Computed values

We ran HSE03 on tungsten mononitride (space group P6₃mc, #186) and found that its calculated band gap is 0.00 eV.
We ran PBEsol+D3(BJ) on LiAgC₂ (space group P6̄m2, #187) and found that its ΔH_f is 0.54 eV atom⁻¹.
When La₇YO₁₂ (space group Pm, #6) (at a pressure of 3 GPa) is calculated with HSE06, the calculated lowest direct band-gap energy E_dir is 4.036 eV and the median energy of optical transitions is 9.901 eV.
We ran HSE06 on PtCo₃Pd (space group Imm2, #44) (keeping the FeCo₃Pd lattice) and found that its density of states within about 0.2 eV of the Fermi energy is 0.382 states/eV per atom, its spin polarization near the Fermi level is -46.22 % and its largest local spin magnetic moment μ_spin is 2.250 Bohr magnetons.
When WV₂SnS₈ (space group P2/m, #10) is calculated with rVV10 (remark: without LO-TO splitting), the maximum zone-center phonon frequency (no LO-TO splitting) is 352 1/cm.
We ran r2SCAN on brownmillerite-type Sr₂In₂O₅ (-1.6% biaxial strain parallel to (100)) and found that its average electron effective mass is 0.32 m_0.
We ran r2SCAN on Y₂Co₄Si₃P (space group P4mm, #99) (FM) and found that its density of states within about 0.2 eV of the Fermi energy is 0.461 states/eV per atom, its spin polarization near the Fermi level is 28.69 % and its largest local spin magnetic moment μ_spin is 0.659 Bohr magnetons.
In experiments on PdSn (B31, Pnma), the band gap is 0 eV (a metal, no gap). We ran vdW-DF-cx on PdSn (space group P6/mmm, #191) and found that its calculated band gap is 0.00 eV.
When GaAl₅SbAs₅ (space group Pmm2, #25) ([100]–[010] shear strain: +4.5%) is calculated with r2SCAN (remark: doubtful), the average electron effective mass is 0.34 m_0.
We ran PBEsol on CoPtNi₄ (space group C2/m, #12) and found that its density of states within about 0.2 eV of the Fermi energy is 1.225 states/eV per atom, its spin polarization near the Fermi level is -71.97 % and its largest local spin magnetic moment μ_spin is 1.783 Bohr magnetons.
We ran PBEsol on Na₆CuS₄ (space group P6₃mc, #186) and found that its ΔH_f is -0.89 eV atom⁻¹.
We ran r2SCAN+rVV10+SOC on In₂Te₂ClBr (space group Cm, #8) and found that its average electron effective mass is 0.33 m_0.